ωB97X-D3(BJ) predicts that gaseous SnH3(iPr) (name: trihydrido(isopropyl)tin) has a Sn(center)–H(ligand) distance of 1.708 Å, a Sn(center)–C(ligand) distance of 2.142 Å, a minimum C-Sn-H angle of 109 deg, a widest C–Sn–H angle of 111 deg and a H–Sn–H valence angle of 109 deg. rev-vdW-DF2 predicts that CH3CH2CHC* on Si-terminated t-WSi2(112) (remark: this method missed its lab check) has a formation energy with CH4(g) and H2(g) as reference states of 3.12 eV. RPBE predicts that the fcc Ir(111) / 4 atomic planes of hcp Ru(0001) / fcc Ir(111) junction (listed from the bottom up, strained by up to 0.4%, close-packed rows parallel, the two leads aligned) (remark: the same calculation in r2SCAN missed its lab check; an idealized interface) has a thermodynamic work of adhesion, Ru/upper Ir interface of 4.60 J/m^2. HSE06 gives a defect pair of a P atom occupying a Si lattice site and a C atom occupying a Si lattice site in α-quartz silica (space group #154) (charge 0, spin 1/2, about C1 symmetry, nucleus: O with 1 C at 1.35 Å and 1 Si at 1.61 Å, 1.35 Å from the atom with the most spin) (remark: this charge is never the stable one) a ¹⁷O HFC principal value A_ii (lowest in magnitude) of -35.9 MHz, a ¹⁷O HFC principal value A_ii (second largest in magnitude) of -36.9 MHz, a ¹⁷O HFC principal value A_ii (greatest in magnitude) of -81.1 MHz and a core spin-polarisation contribution to A_iso(¹⁷O) of 9.89 MHz. r2SCAN+rVV10 gives the reaction Si-O + H2 → Si-H + H-O of one molecule with one Si-O bond in amorphous silicon oxyfluoride (SiOF) whose F atomic fraction is 7% (represented by Si36F8O68) (prior to gas exposure, at one typical 1.62 Å bond between the Si to be attacked (bound to 4 O) and the leaving O (bound to 2 Si, bond angle 150°)) (remark: the glass is a bond-switching model) a net Bader charge of the silicon atom under attack of 3.28 e and a q_Bader(leaving O) of -1.64 e. LAK on r2SCAN geometries predicts that an O atom (bonded to 2 Ga and 1 Zn; 3.99 Å from the defect) at interstitial H (charge +1; as a hydroxyl; nearest metals Ga at 2.3 Å, Ga at 2.5 Å, In at 3.2 Å, Ga at 3.4 Å and In at 3.5 Å) in amorphous InGaZnO4 (cooled at 270 K/ps) (remark: such values missed their lab check; a learned potential made the glass; includes a lasting rearrangement of the glass) has a ¹⁷O QCC (C_Q) of 5.73 MHz. LAK + Boltzmann transport with a constant relaxation time predicts that LuPt2Si2 (space group I4/mmm) (r2SCAN structure) (remark: the same calculation in r2SCAN missed its lab check on Hall coefficients for a constant mean free path; a component's sign depends on the scattering that is assumed) has a low-field ordinary Hall constant at 295 K for a field applied along the a direction (positive if hole-like) of 1.63 ×10⁻¹⁰ m³/C, an ordinary Hall resistivity per unit field ρ_H/B at 295 K for weak B along c (negative for electron-like conduction) of -0.921 ×10⁻¹⁰ m³/C and an orientationally averaged weak-field ordinary Hall coefficient at 295 K of 0.781 ×10⁻¹⁰ m³/C. r2SCAN-D4//ωB97X-D3(BJ) predicts that the gas-phase dissociation SnH3(iPr) → SnH3 + iPr (remark: not checked against measurements) has a bond dissociation energy (BDE) at 0 K of 2.26 eV. rev-vdW-DF2//r2SCAN+rVV10 gives atomic O adsorbed on fluorinated β-Ga2O3(010), with 2.9 terminal F and 8.7 bridging F per nm² (coverage of 0.73 nm⁻²) (remark: not checked against measurements; the surface is metastable, as it has a lower form; a bond of the surface opens) a ΔE_ads (negative means binding) of -1.86 eV and an E(adsorbate/surface) − E(surface) − ½E(O2) of 1.22 eV. r2SCAN+rVV10 predicts that the reaction HCl(g) → Cl(surface) + 1/2 H2(g) on initially clean Ag(100) after adsorption of 12.0 Cl atoms per nm² (1.33 nm² surface cell) (remark: this method missed its lab check; a rebuilt layer, which a real surface needn't reach) has a ΔE_r averaged over coverage from 0 to this value of -0.70 eV. r2SCAN predicts that an O vacancy in a stack of amorphous HfO2 sandwiched between W(110) electrodes, with an excess of 6.2 O per nm² (in a-HfO2, 8.0 Å from the outermost atomic plane of the electrode at interface 2, coordinated by 3 Hf, 8.8×10¹³ cm⁻²) (remark: one site in one model) has a charge state q(E_F = E_F,electrode) of 0.00 e, a change in the electrode's Bader electron count caused by the defect of -0.03 and a closest Hf-Hf approach across the vacancy of 3.36 Å. r2SCAN gives substitutional Mn on Rh sites at the RhAl(110)/O-terminated α-quartz SiO2(0001) coincidence interface (substituting for Rh 0.3 Å from the interface plane, towards the SiO2, one solute atom per 1.25 nm², matched at 10:6 surface cells, rotated by 0°, SiO2 strained by 0.9% and -1.1%) (remark: not checked against measurements; an idealized interface, with no sites tried inside the SiO2; the partner has distorted; the solute relaxes over 1 Å off that site) a bulk-to-segregation-site energy difference for the solute, substitutional in bulk RhAl as reference (negative = exothermic segregation) of -1.53 eV.